Relaxed structures from a DFT study of Mo(N(CH3)2)4 adsorbed on Mo(110) precovered with 5.7 CH3 per nm²

They can include metastable forms and reference structures, such as a clean host or a free molecule. Learned potentials proposed many of the starting structures, and made any amorphous part.

A slab (C18H54Mo101N4), relaxed in rev-vdW-DF2 with the first 50 atoms held:
177
Lattice="13.6343 0 0 -4.5448 12.8545 0 0 0 30" pbc="T T F"
Mo 0 0 6
Mo 2.727 0 6
Mo 5.454 0 6
Mo 8.181 0 6
Mo 10.907 0 6
Mo -0.909 2.571 6
Mo 1.818 2.571 6
Mo 4.545 2.571 6
Mo 7.272 2.571 6
Mo 9.998 2.571 6
Mo -1.818 5.142 6
Mo 0.909 5.142 6
Mo 3.636 5.142 6
Mo 6.363 5.142 6
Mo 9.089 5.142 6
Mo -2.727 7.713 6
Mo 0 7.713 6
Mo 2.727 7.713 6
Mo 5.454 7.713 6
Mo 8.181 7.713 6
Mo -3.636 10.284 6
Mo -0.909 10.284 6
Mo 1.818 10.284 6
Mo 4.545 10.284 6
Mo 7.272 10.284 6
Mo 0.909 1.286 8.226
Mo 3.636 1.286 8.226
Mo 6.363 1.286 8.226
Mo 9.089 1.286 8.226
Mo 11.816 1.286 8.226
Mo 0 3.856 8.226
Mo 2.727 3.856 8.226
Mo 5.454 3.856 8.226
Mo 8.181 3.856 8.226
Mo 10.907 3.856 8.226
Mo -0.909 6.427 8.226
Mo 1.818 6.427 8.226
Mo 4.545 6.427 8.226
Mo 7.272 6.427 8.226
Mo 9.999 6.427 8.226
Mo -1.818 8.998 8.226
Mo 0.909 8.998 8.226
Mo 3.636 8.998 8.226
Mo 6.363 8.998 8.226
Mo 9.089 8.998 8.226
Mo -2.727 11.569 8.226
Mo 0 11.569 8.226
Mo 2.727 11.569 8.226
Mo 5.454 11.569 8.226
Mo 8.181 11.569 8.226
Mo 0.008 0.002 10.431
Mo -0.901 2.574 10.436
Mo 1.831 2.581 10.426
Mo 7.247 2.583 10.445
Mo 0.903 5.168 10.434
Mo 3.651 5.151 10.448
Mo 6.363 12.842 10.422
Mo 0.9 12.851 10.445
Mo 2.724 0.008 10.507
Mo 4.547 2.57 10.471
Mo 9.996 2.575 10.457
Mo 9.079 5.137 10.451
Mo 11.809 5.146 10.468
Mo 6.342 5.157 10.453
Mo -2.716 7.692 10.45
Mo 0.017 7.703 10.45
Mo 2.747 7.71 10.453
Mo 5.418 7.739 10.482
Mo 8.157 7.724 10.454
Mo -3.634 10.287 10.463
Mo -0.912 10.276 10.454
Mo 1.852 10.263 10.457
Mo 4.581 10.254 10.485
Mo 7.233 10.3 10.461
Mo 3.657 12.836 10.461
Mo 9.084 1.288 12.526
Mo -0.116 3.805 12.531
Mo 2.643 3.774 12.532
Mo 7.284 6.424 12.546
Mo 9.084 8.987 12.517
Mo 2.77 11.56 12.536
Mo 6.418 1.35 12.583
Mo 11.799 1.369 12.558
Mo 8.209 3.934 12.61
Mo 4.46 6.347 12.615
Mo 1.738 6.352 12.602
Mo 10.054 6.487 12.603
Mo -1.745 9.047 12.606
Mo 0.915 9.024 12.551
Mo 0.094 11.61 12.582
Mo 8.19 11.665 12.553
Mo 1.02 1.181 12.692
Mo 3.636 1.202 12.716
Mo 5.477 3.848 12.749
Mo 10.832 3.816 12.717
Mo -2.763 11.463 12.725
Mo -0.92 6.46 12.766
Mo 3.645 8.924 12.845
Mo 6.349 9.027 12.849
Mo 5.506 11.59 12.825
C 2.339 2.372 14.409
C 12.221 2.954 14.386
C -4.099 12.415 14.386
H 12.216 1.847 14.622
C 6.137 2.574 14.607
H -0.338 3.262 14.575
H 2.289 3.494 14.577
C 9.355 3.847 14.623
C 4.711 4.963 14.581
H 4.205 5.977 14.632
C 0.47 6.189 14.609
C 11.291 6.59 14.636
H 9.04 8.591 14.648
C -2.152 10.092 14.622
H 8.474 12.049 14.554
C -0.317 12.78 14.604
H 0.321 0.636 14.678
H 6.618 1.551 14.662
H 1.586 5.978 14.654
H 10.159 6.655 14.707
H -1.359 9.299 14.727
H 0.1 11.733 14.683
H 8.341 4.307 14.769
H 7.613 6.678 14.763
N 6.947 8.696 14.928
H 1.471 2.035 15.004
H 3.219 2.029 14.981
Mo 5.115 9.9 15.049
H 1.962 10.817 15.016
N 5.18 11.983 15.042
H 3.1 12.434 14.963
H 3.963 4.334 15.087
H 0.067 5.302 15.123
N 3.188 9.084 15.089
H 1.069 9.276 15.05
H 8.396 10.237 15.104
H 4.956 0.516 15.175
H 8.719 0.982 15.157
H 5.229 2.491 15.223
H 9.374 2.897 15.182
H 6.853 3.191 15.165
H 11.68 3.391 15.239
H 9.993 4.566 15.152
H 11.558 5.705 15.232
H 5.879 6.901 15.218
H -2.022 7.478 15.198
H -3.016 9.759 15.211
H -1.686 10.925 15.159
H -3.531 11.979 15.223
H -1.251 12.74 15.187
H 5.58 5.031 15.254
H 0.308 7.062 15.262
C 8.279 9.166 15.268
C 6.875 7.306 15.358
C 1.969 9.811 15.45
C 4.021 12.777 15.457
H 11.153 0.597 15.601
H 2.459 7.191 15.747
H 7.159 11.766 15.813
H 4.214 7.402 15.918
C 6.296 12.435 15.896
C 3.25 7.912 15.989
H 8.582 8.92 16.306
H 7.184 7.162 16.413
H 1.831 9.883 16.548
H 3.876 12.765 16.554
H 3.124 8.234 17.037
H 5.987 12.45 16.956
N 5.307 9.835 17.104
H 3.462 10.861 17.342
H 7.135 8.829 17.465
C 4.291 10.462 17.935
C 6.335 9.344 17.996
H 4.712 11.296 18.537
H 6.795 10.173 18.579
H 5.914 8.637 18.743
H 3.869 9.741 18.668
